Mg2Cd2CaZnO6 (Cm) / r²SCAN (remark: doubtful: the cell and its end members may not have kept one structure) / alloy formation enthalpy from the Cm parent compounds MgCdZnO3 and MgCdCaO3 19.70 meV per atom